DFT results

When YCuAl (No. 189) (r2SCAN-optimized geometry) is calculated with DFT-PBEsol, the resistivity–mean free path product for transport along a, constant-λ approximation is 16.8 ×10⁻¹⁶ Ω m², the c-axis ρ₀λ figure of merit in the constant-mean-free-path approximation is 11.6 ×10⁻¹⁶ Ω m² and the product of bulk resistivity and electron mean free path ρ0λ (constant λ, conductivity averaged over directions) is 14.6 ×10⁻¹⁶ Ω m².
We ran rev-vdW-DF2 on the reaction Ni(acac)2* → Ni(CH3C(O)CHC(CH2)O)(acac)* + H* on Ni(111) (acac: acetylacetonate) (remark: this method puts whole depositions too far uphill) and found that its energy change of the surface reaction, each species adsorbed on its own is -0.30 eV.